Calculated properties

Crystal	Case	Method	Remark	Energy above the most stable configuration (3m site symmetry) [eV]	Average bond length around W [Å]	min. NN distance of W [Å]	Largest distance from W to a nearest neighbor [Å]	W off-center displacement [Å]
rhombohedral (R3m) InGaZnO4 in which 4% of the In is replaced by W ([W] = 4.9×10²⁰ cm⁻³)	crystal with Ga and Zn in separate layers, periodic array of neutral dopants, at the undoped r2SCAN lattice, a competing form, site symmetry 3m	r²SCAN	not checked against measurements	0.65	2.014	2.002	2.027	0.05